Calculated properties

When TlSrRbCl₆ (space group #149) is calculated with r2SCAN+D4 (remark: without LO-TO splitting), the top zone-centre optical mode is 244 1/cm.
We ran HSE06 on BaTiV$_{2}$O$_{8}$ (space group No. 164) and found that its V/N is 15.6 Å3/atom.
We ran PET-OMat-S+D3(BJ) (machine-learned potential) on Rb$_{2}$PbCd$_{2}$Se$_{4}$ (space group No. 12) (+3% uniaxial strain along [010]) and found that its strain energy E$_{s}$ is 3.490 meV/atom and its uniaxial stress (+ tensile, − compressive) is 1.205 GPa.
When CsCaCO$_{3}$F (space group No. 187) (on the lattice of CsSrCO3F) is calculated with r2SCAN+D4, the lowest optical phonon frequency at Γ (imaginary shown as negative) is -136.5 1/cm, the mean high-frequency relative permittivity is 2.439, the mean long-wavelength refractive index is 1.562 and the birefringence Δn (n$_{e}$ − n$_{o}$) is -0.106.